Computed values

## Al3Cu2 (space group P-3m1, No. 164), substitutional gold impurity at the copper site (AuCu), 1/12 substitution
r2SCAN meta-GGA results
length of lattice vector a: 4.122 angstrom
length of lattice vector c: 5.026 angstrom
average distance from the dopant site to its 11 nearest neighbors: 2.697 angstrom
ΔV_atom/V_atom: 1.793 %

## α-beryllium chloride, substitutional selenium impurity at the chlorine site (SeCl), Se doping level: 25%
r²SCAN+D3(BJ) results
length of lattice vector a: 5.031 angstrom
lattice parameter b: 10.12 angstrom
length of lattice vector c: 5.263 angstrom
average distance from the dopant site to its 2 nearest neighbors: 2.207 angstrom
ΔV_atom/V_atom: 2.837 %

## MoN15Ti11Zr3 (space group Cm, No. 8)
r2SCAN meta-GGA results
length of lattice vector a: 10.12 angstrom
lattice parameter b: 9.170 angstrom
length of lattice vector c: 7.484 angstrom

## BiGaO3 (space group R3c, No. 161)
DFT (PBEsol) results
length of lattice vector a: 5.519 angstrom
length of lattice vector c: 13.65 angstrom
D_calc: 9.036 g/cm^3
mean nearest-neighbour distance: 2.016 angstrom
separation of the closest pair of atoms: 1.939 angstrom